Q: What does DFT (r2SCAN) give for the 12 O atoms (those within 4 Å of the defect) at an O vacancy (charge 0; the missing O was bonded to 2 In and 2 Zn; nearest metals Zn at 1.7 Å, In at 1.8 Å, In at 2.1 Å, Zn at 2.9 Å and Zn at 3.5 Å) in indium zinc oxide (amorphous, 1 In per 2 Zn) (remark: not checked against measurements; a learned potential made the glass; it may ionize in a larger cell)?
A: The average initial-state O 1s core-level binding energy shift relative to the same atoms in the defect-free structure is -0.01 eV.

Task: estimate the DFT (r2SCAN) result for the 13 O atoms (those within 4 Å of the defect) at an O vacancy holding one H (charge -1; as H on metal; the missing O was bonded to 3 Ga; nearest metals Ga at 1.5 Å, Ga at 1.7 Å, Ga at 2.2 Å, Ga at 2.9 Å and Ga at 3.4 Å) in amorphous Ga2O3 (remark: not checked against measurements; a learned potential made the glass; metals trap two of the electrons, and in HSE06 such forms are almost never as stable as charge +1; includes a lasting rearrangement of the glass; without the cell's charged background, about 0.2 eV higher per unit of positive charge).
Answer: average initial-state O 1s core-level binding energy shift relative to the same atoms in the defect-free structure -0.15 eV